DFT results

TiN(100) (bare) versus OH-terminated a-SiO$_2$ at 4.1 per nm², initial uptake of bis(cyclopentadienyl)ruthenium after the inhibitor butanal (100 Pa; a layer with a one-molecule gap in each cell wherever it stays), under 10 Pa of precursor
functional: transition-state theory on r2SCAN+rVV10 (no better than guessing on published processes)
remark: this method missed its lab check on sticking probabilities; first steps on ideal surfaces, not a film's selectivity; one patch of a glass that a learned potential made; the limits are for a further step that takes 1 s or no time; the slab has a lower form; this approach missed its lab check on selectivity; uptake on TiN(100) is rough
lower limit of log10 of the uptake rate on TiN(100) over that on SiO2 (150 °C): -19.4
lower limit of log10 of the uptake rate on TiN(100) over that on SiO2 (250 °C): -16.6
lower limit of log10 of the uptake rate on TiN(100) over that on SiO2 (350 °C): -15.8
upper limit of log10 of the uptake rate on TiN(100) over that on SiO2 (150 °C): -18.3
upper limit of log10 of the uptake rate on TiN(100) over that on SiO2 (250 °C): -15.5
upper limit of log10 of the uptake rate on TiN(100) over that on SiO2 (350 °C): -13.6